## ScNi2BiO6 in R3
r2SCAN+U results
shear modulus: 79 GPa
Young's modulus: 205 GPa

## Ca8La8CdCo7Nb8O48 in P1
r2SCAN+U results
shear modulus: 65 GPa
Young's modulus: 172 GPa

## Ga2MgTh2 in P4/mbm
DFT (r2SCAN) results
shear modulus: 45 GPa
Young's modulus: 113 GPa

## ZnFe3 in Cmmm
DFT (r2SCAN) results
shear modulus: 68 GPa
Young's modulus: 179 GPa

## ZnLaC in C2/m
DFT (r2SCAN) results
shear modulus: 17 GPa
Young's modulus: 46 GPa

## NiLi2O2 in Immm
r2SCAN+U results
shear modulus: 57 GPa
Young's modulus: 146 GPa

## SrNiO3 in P6322
r2SCAN+U results
shear modulus: 50 GPa
Young's modulus: 129 GPa

## Zr2Te3 in C2/m
r2SCAN+rVV10 results
shear modulus: 35 GPa
Young's modulus: 86 GPa

## Cr2Ta2C3 in C2/m
DFT-PBEsol results
shear modulus: 172 GPa
Young's modulus: 426 GPa

## Zr4AsTe5 in C2/m
r2SCAN+rVV10 results
shear modulus: 38 GPa
Young's modulus: 94 GPa

## PtBiAgS2 in Cmc21
DFT (r2SCAN) results
shear modulus: 18 GPa
Young's modulus: 51 GPa

## Ti5Ni3Li4O16 in P1
r2SCAN+U+rVV10 results
shear modulus: 67 GPa
Young's modulus: 173 GPa

## CoZr6As2 in P-62m
r2SCAN+rVV10 results
shear modulus: 74 GPa
Young's modulus: 188 GPa

## InCo2Y6 in Immm
r2SCAN+rVV10 results
shear modulus: 31 GPa
Young's modulus: 79 GPa

## Sc2CuAl3 in R-3m
DFT (r2SCAN) results
shear modulus: 72 GPa
Young's modulus: 175 GPa

## YGe3 in Cmcm
DFT (r2SCAN) results
shear modulus: 58 GPa
Young's modulus: 140 GPa

## Rb2ZrAs2 in Ibam
DFT (r2SCAN) results
shear modulus: 8 GPa
Young's modulus: 20 GPa

## CoMn2Ge in Imm2
DFT (r2SCAN) results
shear modulus: 43 GPa
Young's modulus: 115 GPa

## Rh3NiMg4 in R-3m
DFT (r2SCAN) results
shear modulus: 62 GPa
Young's modulus: 159 GPa

## Sr2CdZn3 in Cm
DFT (r2SCAN) results
shear modulus: 16 GPa
Young's modulus: 42 GPa

## Zn5Mn2 in C2/c
DFT (r2SCAN) results
shear modulus: 43 GPa
Young's modulus: 112 GPa

## Bi16MoMg7Ca16 in P1
r2SCAN+rVV10 results
shear modulus: 21 GPa
Young's modulus: 52 GPa

## V8Tc in R-3
DFT (r2SCAN) results
shear modulus: 49 GPa
Young's modulus: 136 GPa

## Sc6Ga2O in Fm-3m
DFT (r2SCAN) results
shear modulus: 43 GPa
Young's modulus: 111 GPa